Calculated properties

According to ωB97M-V/SMD//B3LYP-D4, the combined attack of HF and H<sub>3</sub>O⁺ on an In(OH)F(H<sub>2</sub>O)-OIn(OH)<sub>2</sub>(H<sub>2</sub>O) cluster representing In<sub>2</sub>O<sub>3</sub> with In–O bond rupture in aqueous medium (3 additional explicit water molecules, 1 M pre-associated etchant, alternative to the lowest pathway found, incoming group binds to the metal first) (remark: this method missed its lab check; the metal has fewer neighbors than in many solids, so may react far more easily than its film; the metal may hold too few waters; ωB97M-V's barriers on metals are below measured ones; forms with a further bridge, which can be much lower, were left out) has a Gibbs free energy of activation ΔG‡ at 25 °C for the greatest climb from the reactants or any previously reached minimum of 48.8 kJ mol⁻¹. At the rev-vdW-DF2 level, scission of chemisorbed Ir(CO) into adsorbed Ir and adsorbed CO on Al/Ir-terminated IrAl(110) (remark: this method puts whole depositions too far uphill) shows an energy change of the surface reaction, each species adsorbed on its own of 0.16 eV. At the r²SCAN level, zb-AlN:Zn,Ti with Zn on 16.7% and Ti on 16.7% of cation sites (fully relaxed Al<sub>32</sub>Zn<sub>8</sub>Ti<sub>8</sub>N<sub>48</sub> supercell, one special quasi-random structure) (remark: not checked against measurements) shows an energy difference from the wurtzite phase, E − E<sub>wurtzite</sub> of 21.9 meV per formula unit. At the r2SCAN-D4//PBE0-D3(BJ) level, the gas-phase reaction Al(iPr-fmd)3 → Al(iPr-fmd)2 + iPr-fmd (iPr-fmd: N,N'-diisopropylformamidinato) (remark: not checked against measurements) shows a bond dissociation enthalpy (BDE) at 298 K of 440.8 kJ mol⁻¹. According to one-shot HSE06 on r2SCAN+rVV10 orbitals and geometries, a free-standing (101)-cut membrane of rutile-structured TiO<sub>2</sub> (P42/mnm) comprising 6 cationic layers (double-sided adsorption, 1 H<sub>2</sub>O per side per (2×1) cell of 50 Å²) (remark: not checked against measurements; sensitive to the arrangement of H; one-shot gaps come out too wide in this compound; the k-mesh can miss a band edge) has an E<sub>vac</sub> − E<sub>CBM</sub> averaged over both faces of 3.19 eV and a computed band gap E<sub>g</sub> (counting any surface states) of 4.04 eV. According to r2SCAN+rVV10, SiMe3Cl adsorbed on fluorinated monoclinic ZrO2(-111), with 18.0 F per nm² (coverage 0.75 per nm², intact) (remark: the surface is metastable, as it has a lower form; a bond of the surface opens) has a deformation energy of the surface of 0.29 eV, an adsorbate deformation energy of 0.06 eV, an interaction energy of the deformed adsorbate and surface of -0.99 eV and a nonlocal correlation contribution to the adsorption energy (dispersion) of -0.38 eV. At the DD-RSH-CAM level, an As interstitial defect (As<sub>i</sub>) in B<sub>4</sub>C (tetraboron carbide) (No. 8) shows a closest arsenic–boron distance, charge state -1 of 1.88 Å and a closest arsenic–boron distance, charge state -3 of 1.91 Å. According to harmonic transition-state theory on optB88-vdW//rev-vdW-DF2, the reaction CHC(O)O* → CO2* + CH* on Ir(111) (remark: the same calculation in rev-vdW-DF2 missed its lab check on barriers) has a log10(k<sub>f</sub>/s⁻¹) at 200 °C of 7.2, a log10(k<sub>f</sub>/s⁻¹) at 300 °C of 8.3, a log10(k<sub>f</sub>/s⁻¹) at 400 °C of 9.1 and a log10 of the reverse rate constant in s⁻¹ at 300 °C, per site at unit coverages of -0.6.